the lanthanum indium silicide La4InSi3 [Pmm2, No. 25] was studied in r²SCAN, where its single-crystal elastic constant C44 equals 36.1 GPa, its single-crystal elastic constant C55 equals 29.9 GPa and its single-crystal elastic constant C66 equals 65.6 GPa.